formula & symmetry & system & lab value & method & remark & result \\
\hline
TaCu2Al & Fm-3m & - & - & vdW-DF3-opt2 & doubtful & near-Fermi-level density of states (DOS, window half-width ≈ 0.2 eV) 0.579 states/eV per atom \\
Tl$_3$Cd$_2$Cl$_7$ & I4/mmm, tetragonal & - & - & HISS+SOC & - & volume 29 Å^3/atom \\
Co$_2$AlSi$_2$ & P$\bar{3}$m1, trigonal & (10$\bar{1}$0)-plane biaxial strain: -0.75% & - & DFT-r2SCAN & - & lowest zone-centre optic mode frequency (negative when imaginary) 221.6 cm⁻¹ \\
ordered Si$_{0.5}$Ge$_{0.125}$Sn$_{0.375}$ & R3m, rhombohedral & (0001)-plane biaxial strain: -1% & - & PET-OMAD-S (machine-learned potential) & without LO-TO splitting & maximum zone-center phonon frequency (no LO-TO splitting) 447 cm⁻¹ \\
CsCl-type H$_4$NF & - & - & H4NF (solid, P63mc): refractive index = 1.312 (extrapolated to infinite wavelength) & AM05 & - & direction-averaged optical dielectric constant 2.455; zero-frequency electronic refractive index (directional average) 1.567; signed birefringence (n$_ε$ − n$_ω$) 0.000 \\
TaNbPt$_2$Zn$_8$ & C2/m, monoclinic & - & - & rev-vdW-DF2 & - & near-Fermi-level density of states (DOS, window half-width ≈ 0.4 eV) 0.561 states/eV per atom \\
La$_2$Ni$_2$GeP & P$\bar{6}$m2, hexagonal & - & - & MACE-MPA-0 (machine-learned potential) & - & elastic stiffness constant C$_{44}$ 29.80 GPa; VRH Poisson's ratio 0.333; longitudinal acoustic velocity (polycrystalline average) 4.335 km s⁻¹; aggregate shear-wave velocity V$_S$ 2.167 km s⁻¹; Debye temperature Θ$_D$ from the average sound velocity 264.7 K \\
Hf$_3$Si$_2$ & P4/mbm, tetragonal & - & - & HSE12s+SOC & - & computed electronic band gap 0.0 eV \\